Simulation summary

Compound & Case & Theory & Remark & Energy of the passivation reaction with O$_2$ and H$_2$ molecules as atom reservoirs, Fermi level at the mid-gap of GaAs, exothermic < 0 [eV] & Passivation reaction energy (negative if exothermic) from H$_2$O, releasing 1/2 H$_2$, Fermi level at mid-gap of GaAs [eV] \\
\hline
As dangling bond (backed by two Ga and one As) with added OH near the interface of Al2O3 on As-terminated GaAs(001) & in GaAs, 1.2 Å from the lower As-terminated GaAs(001)/Al$_2$O$_3$ interface (no. 2) & HISS & one site in one model; the site was built around H, so may be tight; a lower structure may be missing; the passivant doesn't stay bonded at the defect; the defect moves or rebonds away from this site; its depth differs with its charge; not checked against measurements & -3.65 & -0.90 \\